Calculated properties

- anatase TiO$_2$ (space group I4$_1$/amd): rMS-RPBEl mean electron mass 0.61 electron masses [experiment: electron mass 1 m_e (anatase, approximate)]
- C28H26Sn2 (space group P-1): TASK mean electron mass 3.07 electron masses
- rhombohedral KTlI$_2$ (space group R$\bar{3}$m), at 4 GPa: N12 mean electron mass 0.36 electron masses
- tetragonal Ba$_4$PbBr$_{10}$ (space group I4/m): HSE06 mean electron mass 1.37 electron masses
- monoclinic LaAl$_4$ScO$_9$ (space group Cm): BEEF-vdW (remark: doubtful) mean electron mass 1.06 electron masses
- monoclinic KAgO$_2$ (space group C2/m): MGGAC mean electron mass 0.93 electron masses
- trigonal Mg$_3$Cd$_3$Se$_5$Te (space group P3m1): r²SCAN mean electron mass 0.16 electron masses
- MgGe2Sn2O5 (space group Cm), on the lattice of MgCd2Sn2O5: PBEsol (remark: doubtful: a control may not isolate what it is meant to, or may not be quite as described) mean electron mass 0.58 electron masses
- zircon-type YbAsO$_4$: MS0 mean electron mass 0.42 electron masses
- InAl4P4Sb (space group R3m), +3% biaxial strain in the (0001) plane, other dimensions held: r²SCAN-L (remark: doubtful) mean electron mass 0.19 electron masses
- triclinic C$_6$H$_{14}$N$_2$Te$_{10}$ (space group P$\bar{1}$): rVV10 mean electron mass 0.45 electron masses
- orthorhombic Ca$_3$YNP$_2$ (space group Immm): PBEsol mean electron mass 0.24 electron masses